{"compound": "clean W(110)", "system": "surface W atom (bonded to 10 W, and to N of the adsorbate; 0.1 Å above the adsorbate-free surface's top heavy atom) beside intact adsorbed pyrrole, 0.88 nm⁻² coverage", "method": "r²SCAN+rVV10", "minimum W–W bond length [Å]": 2.70, "largest bond length d(W–W) [Å]": 3.22, "surface–adsorbate W–N bond length [Å]": 2.21}